DFT results

Boltzmann equation in r2SCAN predicts that NaZn(SO4)F (C2/c) has a mean relative spectral width of the phonon modes at 300 K from Boltzmann transport theory at the r²SCAN level of 20.75 %.

r2SCAN+rVV10 gives Ag2WSe4 (I-42m) an average volume per atom of 27 A^3/atom.

r2SCAN+U gives the (10-1) surface of Na2CuFeO4 (P2/m) (remark: may be polar) a surface energy per unit area of 0.7 J m-2.

r2SCAN+U gives Ca3Cr2O7 (Cmc2_1) a calculated Kane energy EP of the lowest direct interband transition of 0.00 eV, a calculated offset of the absorption edge above Eg of 0.23 eV, a birefringence Δn at 589 nm of 0.681 and a real refractive index (589 nm) of 2.94.

rev-vdW-DF2 gives α-CsHF2 (I4/mcm) a net magnetic moment μ of 0.0 μB per atom.

r2SCAN predicts that β-cadmium(II) oxalate has a ΔEf of -1.3 eV/atom.

r2SCAN gives Li2AgAl2 (R-3m) a net magnetic moment μ of 0.0 μB per atom.

r2SCAN gives HfNi5 (F-43m) a fraction of the positive contribution to thermal expansion canceled by modes with negative Grüneisen parameters at 300 K (r2SCAN) of 0.00 % and a direction-averaged CLTE at 300 K (full QHA with r2SCAN) of 10.9 ppm/K.

r2SCAN gives the (11-20) surface plane of CdAl4Sb4S (R3m) an E_vac − E_VBM of 5.2 eV.

TASK predicts that CaMg2N2 (calcium magnesium nitride) (P-3m1) has a calculated energy difference ΔEg between the smallest direct and fundamental band gaps in TASK of 0.16 eV.

r2SCAN predicts that the (100) surface plane of rock-salt strontium polonide has a surface energy per unit area of 0.3 J m-2.

r2SCAN gives half-Heusler NiZnSb an ωp,mid/ωp,max (principal values) of 1, a planar-surface αs of 39 %, a daylight transmittance at a film thickness of 10 nm of 30 %, a −ε1/ε2 at 633 nm of 0.00, a power reflection coefficient at 633 nm of 37 % and a variation of reflectance R with polarisation at 633 nm of 0 points.